First-principles data

* (110)-oriented copper with 1.4 × 10¹⁴ nitrogen atoms/cm² added to its bare surface, recoil ejection of N from the surface, outermost surface N, 5-fold coordinated to Cu, kicked straight out along the normal, lateral cell area 0.72 nm², 0 K: r2SCAN mean N–Cu anchoring bond length, pre-kick 1.98 Å, pre-kick Bader charge of the kicked N -1.11 e, mean Bader charge on the bonded Cu neighbors before the kick 0.21 e